Calculated properties

Calculations on the reaction O-SiH2(NMe2)* + NH3 → O-SiH2(NH2)* + HNMe2 (co-reactant's ligand exchange; following O-H* + SiH2(NMe2)2 → O-SiH2(NMe2)* + HNMe2; the grafted Si is bonded to one O of the surface) on (101) surface of α-cristobalite SiO$_{2}$ with 4.9 Q³ silanols per nm² (lateral cell size 1.63 nm²) with HSE06-D3(BJ)//r2SCAN+rVV10 with a ωB97M-V cluster correction (remark: r2SCAN+rVV10 missed its lab check on barriers; a higher saddle may lie on the way) yield an activation barrier (from the adsorbed state) of 0.81 eV, a transition-state energy (relative to the separated reactants) of 0.22 eV, a reverse barrier (from the adsorbed products) of 0.52 eV and an overall barrier (largest rise from any state to a later one, desorption included) of 0.81 eV.